Calculated properties

r²SCAN+U run on F6 Mn1 Re1 (#12) finished: E_f = -2.58 eV per atom
r²SCAN+rVV10 run on Lu2 Sn1 Te4 (#62) finished: E_f = -1.15 eV per atom
r²SCAN+rVV10 run on As1 Bi1 Fr2 Sr2 (#99) finished: volume per atom = 45.5 Å^3/atom
r²SCAN run on Cr1 Li1 O6 Ti2 (#141) finished: E_f = -2.92 eV per atom